Q: What does HSE06+D3(BJ) give for Bi2OSe2 in P4/nmm, no. 129 (at 2 GPa)?
A: The calculated E_g (direct) is 1.121 eV.